formula & space group & system & theory & remark & mean electron effective mass [m_e] \\
\hline
β-YDS & - & [010]–[100] shear strain: +1.12% & DFT (PBE) & - & 0.52 \\
aluminium oxide (Al$_2$O$_3$) & Pna2$_1$ & biaxial ε$_∥$ = +2%, (001) plane & DFT (PBEsol) & - & 0.36 \\
ordered Ba$_{0.5}$Ca$_{0.5}$TiO$_3$ & Fm$\bar{3}$m & biaxial ε$_∥$ = -0.75%, (111) plane & optB88-vdW & doubtful: the result may have an error that comes from the set-up or the analysis & 0.56 \\
ordered Hf$_{0.5}$Zr$_{0.5}$O$_2$ & Pmmn & +1% axial strain in the [100] direction & AM05 & - & 0.85 \\
ordered KCl$_{0.75}$Br$_{0.25}$ & R$\bar{3}$m & +3% (0001) biaxial strain, out-of-plane dimension fixed & r2SCAN meta-GGA & - & 0.44 \\
cubic BZO & Pm$\bar{3}$m & [001]–[110] shear strain: +2.25% & LAK & - & 0.55 \\
KLaTi2O6 & Fm-3m & - & DFT-LDA & - & 0.53 \\
CdSnSiGeO$_7$ & P1 & -2.4% axial strain in the [010] direction & DFT (PBEsol) & - & 0.30 \\
ordered GeS$_{0.5}$Te$_{0.5}$ & Pm & - & SCAN & doubtful: the gap is so narrow that the bands may be inverted & 0.29 \\
ordered Mo$_{0.25}$W$_{0.75}$S$_2$ & Imm2 & biaxial ε$_∥$ = -3%, (010) plane & GFN1-xTB (tight binding) & doubtful & 0.90 \\
NaCl-type strontium sulphide & - & - & DFT (PBE) & - & 0.42 \\
ordered Sn$_{0.25}$Ge$_{0.25}$Si$_{0.5}$O$_2$ & P3 & - & revTPSS & - & 0.65 \\
Sc$_5$AlN$_6$ & C2/m & - & mBJ & doubtful & 0.38 \\
Ba$_2$ZrPbO$_6$ & P4/mmm & +1% axial strain in the [001] direction & DFT (PBEsol) & - & 0.20 \\
Pb$_3$S$_2$Se & I4/mmm & biaxial ε$_∥$ = +0.8%, (001) plane & WC & - & 0.14 \\
ordered WSe$_{1.5}$Te$_{0.5}$ & P3m1 & at a pressure of 2 GPa & mBJ & - & 0.49 \\
HfSi2O6 & C222 & - & DFT (PBE) & - & 2.20 \\
Mg$_5$Zn$_2$O$_7$ & C2/m & biaxial ε$_∥$ = +3%, (100) plane & DFT (PBE) & - & 0.28 \\
KLaZr$_2$O$_6$ & I$\bar{4}$2m & biaxial ε$_∥$ = -3.6%, (001) plane & r2SCAN meta-GGA & - & 1.10 \\
ordered Ga$_{0.4}$Al$_{0.6}$As & R3m & biaxial ε$_∥$ = -4.5%, (10$\bar{1}$0) plane & DFT-LDA & - & 0.12 \\
Mg$_2$GeO$_2$S$_2$ & Cm & - & DFT-LDA & - & 0.26 \\
SeO2 & Pmc21 & -1% biaxial strain in the (001) plane & PBE+D3(BJ) & doubtful & 1.08 \\
GaB4N3P2 & R3m & - & r2SCAN+rVV10 & doubtful: the gap is so narrow that the bands may be inverted & 0.43 \\
tetragonal TiZnCu$_{2}$S$_{4}$ & I$\bar{4}$2m & - & DFT (PBEsol) & - & 1.08 \\